First-principles data

Within DFT (r2SCAN), NbRhGe (P-6m2) is found to have a plasma frequency of 3.00 eV, an rms band velocity at the Fermi level of 4.50 ×10⁵ m/s, a figure of merit ρ_0λ of 27.0 ×10⁻¹⁶ Ω m², a lowest plasma frequency ω_p of 1.99 eV, a maximum Drude plasma frequency of 3.39 eV and a product of resistivity and electron mean free path along the most favourable axis of 22.6 ×10⁻¹⁶ Ω m². CuPt5Si (P4/mmm) was studied in DFT (r2SCAN), where its ε_1 at 633 nm equals -9.9 and its ε_2 at 633 nm equals 21. Within hybrid DFT (HSE06), Zn2O2F4 (C2/m) is found to have a theoretical E_g of 4.7 eV. C6H9NO6 (Cc) was studied in r²SCAN+SOC, where its spin splitting ΔE_VB equals 0.00 meV and its spin splitting Δ_CB equals 0.00 meV.